First-principles data

Q: What does r2SCAN+rVV10 give for a neutral Sn atom on Si's site in H-saturated Si(001)-(2×1) with in-plane strain εxx = εyy = −1.5% (calculated in a cell of 2.29 square nanometers)?
A: The mean length of the Sn atom's bonds to the host (in the top atomic layer) is 2.57 Å, the mean length of the Sn atom's bonds to the host (in the second atomic layer) is 2.55 Å, the mean length of the Sn atom's bonds to the host (in the third atomic layer (between the dimer rows)) is 2.54 Å, the mean length of the Sn atom's bonds to the host (in the third atomic layer (under a dimer row)) is 2.52 Å, the mean length of the Sn atom's bonds to the host (in the fourth atomic layer (between the dimer rows)) is 2.54 Å and the mean length of the Sn atom's bonds to the host (in the fourth atomic layer (under a dimer row)) is 2.50 Å.